Calculated properties

Formula  System  Theory  Remark  Core-level O 1s binding-energy shift (relative to the mean line inside the amorphous SiO2 without the defect) [eV]
SiO2/Si0.5Ge0.5(001) strained to Si  O atom (bonded to 2 Si at 1.61 to 1.67 Å with an angle of 134°; 3.0 Å from the defect's centre; 1.4 Å into the amorphous SiO2 from the interface) at a Si dangling bond (backed by two Si and one Ge, a centre of the Pb family) with B in place of the Si (charge -1; spin moment 1 μB; 1.1 Å into the Si0.5Ge0.5 from the interface) in a stack  r2SCAN ΔSCF on HSE06 geometries  atoms' shifts narrowly missed their lab check; one small model of the interface; the alloy is an ordered stand-in; the mean of any spin-split line  -1.41